Cu₂MgS₃SeSi (Cm, #8) | SCAN0 | computed band gap 3.69 eV
AsCa₂GaGe (P2₁/m, #11), Sb_Ge defect, 1/6 substitution | r2SCAN | lattice constant a 7.346 Å | lattice constant b 4.170 Å | lattice constant c 9.008 Å | mean distance from the doped site to its 2 nearest neighbours 2.691 Å | change in volume per atom 1.139 %
TiNbGaC (P63mc), neutral Ti-on-Nb antisite, 32-atom cell, from the pure elements | r2SCAN | formation energy -0.43 eV
In₂PdZr (Cmcm, #63), (001) surface, 3.5 Å thick film | r2SCAN | surface energy 1.55 J/m²
SnWMoS6, neutral S vacancy (next to 1 Mo and 2 Sn) in a sheet, 27-atom cell | r2SCAN (remark: doubtful) | work function 5.25 eV
MnPSe₄ (C2/m, #12), ultrathin sheet, thickness of 2 layers | HSE06 | computed band gap 0.00 eV
C15 Pt₂Pu, Ti_Pu defect, 1/8 substitution | PBEsol | density of states within about 0.4 eV of the Fermi level 2.081 states/eV per atom | spin polarisation near the Fermi level 75.92 % | net spin moment of the cell 37.03 μB | largest spin moment on one atom 4.953 μB
AlFeMnMo (F-43m, #216), (110) surface, 4.1 Å thick film | PBEsol+SOC | work function 4.86 eV
C₂NY₆ (C2/m, #12), (010) surface, 3.5 Å thick film | BEEF-vdW (remark: doubtful: it includes the strain energy of another functional's geometry) | surface energy 1.12 J/m²
Rb2NaLiTe2 (P-4m2), Sb substituting for Te, 1 in 8 | DD-RSH-CAM (remark: doubtful) | computed widest gap near the Fermi level 1.477 eV
BaCaZn (P4/nmm), (110) surface, 5.4 Å film | r2SCAN | surface energy 0.46 J/m²
CoH₆LiNa₂ (P-3m1, #164), Li_Co⁰ defect, supercell size: 60 atoms | PBEsol | computed widest gap near the Fermi level 1.910 eV | computed gap between filled and empty levels 0.000 eV
CoTeBr (Cm), Cl substituting for Te, 1 in 12 | DD-PBE0 (remark: doubtful: the k-mesh, or the interpolation on it, may be too coarse) | net spin moment of the cell 5 μB | largest spin moment on one atom 2.120 μB
AsBa₃La₃P₂Se₃ (Cm, #8) | rev-vdW-DF2 (remark: doubtful: it includes the strain energy of another functional's geometry) | energy of mixing from BaLaPSe and BaLaAsSe in the R3m structure 0.727 meV/atom
HgN₂ (C2/m, #12) | LDA | computed smallest direct gap 0.987 eV
FTl (Pmmn, #59), (010) surface, 4.4 Å thick film | WC | electron affinity 2.01 eV